SCAN gives ordered GaSe0.75S0.25 (Cm, no. 8) ([010], [100] shear strain component = +0.75%) (remark: doubtful) an electron effective mass of 0.39 m_e.